Calculated properties

[r2SCAN+rVV10] clean C54-TiSi₂(001), reaction Mo(NtBu)2(NMe2)2 → Mo(NtBu)(NMe2)2* + NtBu* (Mo(NtBu)2(NMe2)2 = bis(tert-butylimido)bis(dimethylamido)molybdenum), 1.57 nm² cell (remark: not checked against measurements; other bonds change too; the slab has a lower form): energy of the adsorbed products relative to the separated reactants, with surface annealing = -4.69 eV
[PBEsol ΔSCF on r2SCAN+rVV10 geometries] a-InGaZnO₄ functionalized with OH at 6.9 groups/nm², Cl atom (in Cl3Hf; bonded to Hf, and to Ga of the surface) of the adsorbed product of the step O-H* + HfCl4 → O-HfCl3* + HCl, coverage 0.86 per nm² (remark: not checked against measurements; one small patch, and a learned potential made the glass; the surface is metastable, as it has a lower form; the product may have lower forms): ΔE_B(Cl 2p3/2) relative to Hf-bonded Cl in HfCl₄ gas = -2.25 eV
[PW6B95-D3(BJ)//ωB97X-D3(BJ)] product complex of the gas-phase oxygen transfer Ir(MeCp) + N2O → IrO(MeCp) + N2, triplet (remark: not checked against measurements; strong spin-orbit coupling is left out): enthalpy relative to the separated reactants at 298 K = -353.3 kJ/mol
[DD-RSH-CAM] cubic indium arsenide in F4̄3m, P interstitial: P–As nearest-neighbour bond length for charge +1 = 2.31 Å
[ωB97M-V//ωB97X-D3(BJ)] gaseous As(NMe2)2⁺, cation of: bis(dimethylamido)arsenic: spin multiplicity of the ground state = 1
[r2SCAN+rVV10] bare TiN(100), reaction [CH3S]* + Ru(tmm)(CO)3 → [CH3S]Ru(tmm)(CO)2* + CO (Ru(tmm)(CO)3 = tricarbonyl(trimethylenemethane)ruthenium) at a full inhibitor layer of methanethiol (bound by MeSH → CH3S* + ½ H2; 6.2 per nm²), 1.78 nm² cell (remark: an unconfirmed saddle): TS bond length of the reacting Ru–S pair = 3.47 Å, TS bond length of the reacting Ru–C pair = 3.11 Å
[r2SCAN-D4//ωB97X-D3(BJ)] the gas-phase dissociative ionization e⁻ + NiHF → NiH + F⁺ + 2 e⁻ (remark: not checked against measurements): thermochemical threshold E_th(0 K) = 22.07 eV
[HISS] self-localized holes in the peroxide configuration (q = +2) in an amorphous In-Zn-O network with 1 In to every 1 Zn, mean over sites at the top of the valence band, Fermi level at the conduction band minimum, against the perfect film (remark: a learned potential made the glass; not checked against measurements, and a related check on crystals missed): energy of formation for charge state +2 = 3.22 eV
[CCSD(T)//ωB97X-D3(BJ)] reaction MnCl₂(g) + e⁻ → MnCl⁻(g) + Cl(g) (remark: not checked against measurements): thermochemical threshold E_th(0 K) = 3.09 eV
[r2SCAN-D4//ωB97X-D3(BJ)] gas-phase ion-pair formation e⁻ + Mo(NtBu)F → MoF⁻ + NtBu⁺ (rearranged) + e⁻ (remark: not checked against measurements; a ground state's spin is unsure): thermochemical threshold E_th(0 K) = 10.00 eV
[transition-state theory on r2SCAN+rVV10] amorphous Ta2O5 with 4.7 OH per nm², reaction Ru(tmm)(CO)3 → Ru(tmm)(CO)2* + CO (Ru(tmm)(CO)3 = tricarbonyl(trimethylenemethane)ruthenium) at a full inhibitor layer of bis(dimethylamino)dimethylsilane (bound by SiMe2(NMe2)2 + H* → SiC4H12N* + C2H7N; 3.1 per nm²), 1.27 nm² cell, gas at 10 Pa (remark: not checked against measurements; from a constrained structure, not a true saddle; one patch of a glass that a learned potential made; the final products' energy is unknown; the slab has a lower form; with estimated vibrations): log10 of net reaction events per site per second at 150 °C, disregarding competing reactions = -47.4, log10 of net reaction events per site per second at 250 °C, disregarding competing reactions = -38.5, log10 of net reaction events per site per second at 350 °C, disregarding competing reactions = -32.4
[PBE0-D4//rev-vdW-DF2] solid Al(iPr-guan)3, molecular crystal, space group P-1, 2 formula units per primitive cell, hypothetical packing copied from the In analogue (remark: the same calculation in rev-vdW-DF2 missed its lab check on differences between like compounds): ΔE_sub (static, no vibrations) = 120.1 kJ/mol, latent heat of sublimation at 298 K = 116.6 kJ/mol, dispersion component (D4) of the static energy of sublimation = 145.7 kJ/mol
[PBE0-D3(BJ)] gaseous AsCl2(NH2): shortest As-Cl distance, centre to ligand = 2.174 Å, longest As–Cl coordination distance at the As center = 2.213 Å, coordination bond length As-N, central atom to ligand = 1.812 Å, intrinsic atomic orbital (IAO) charge of the central As atom = 0.89 e, Bader charge of the central As atom = 1.45 e
[rev-vdW-DF2 on r2SCAN+rVV10 geometries] amorphous Si₄₄N₆₂H₂₆ (a model of SiN:H at 20 at.% H concentration), one CH4 molecule, at one cell's bottleneck, in a ring of 6 Si and 6 N atoms, centred 1.58 Å from the nearest atom of the undisturbed glass, closest contact H to H 1.75 Å (remark: not checked against measurements; the glass is a bond-switching model): energy barrier for permeation from the gas phase to the highest saddle point on the most favourable path through the glass = 4.18 eV, diffusion barrier (highest point on the lowest-barrier path through the glass, relative to the lowest-energy site) = 3.54 eV
[r2SCAN on r2SCAN+rVV10 geometries] 2H-WS₂ (space group P63/mmc) with Ta replacing 4.17% of the W atoms (7.7×10²⁰ cm⁻³), bulk layered crystal, periodic array of neutral dopants, at the undoped r2SCAN+rVV10 lattice, no spin-orbit coupling (remark: not checked against measurements): energy of the conduction valley at 0.25 of the way from K to H relative to the band edge (undoped host) = 0.168 eV, change on doping in the energy of the conduction valley at 0.25 of the way from K to H relative to the band edge = 0.026 eV
[r2SCAN ΔSCF on r2SCAN+rVV10 geometries] bare (001) surface of monoclinic HfO₂, surface Hf atom (bonded to 6 O, and to F of the adsorbate; 1.1 Å below the adsorbate-free surface's top heavy atom) beside reacted WF6 (split into F5OW (with O from the slab, on Hf) and F (on Hf)), coverage 0.95 per nm² (remark: its lab check passed, but had no case like this; the surface is metastable, as it has a lower form; its calibration, in a metal, may not carry over; other products may be lower; less sure for a transition metal in a compound): Hf 4f7/2 binding energy (referenced to the vacuum level of the adsorbate-free surface, calibrated to one measured line) = 21.96 eV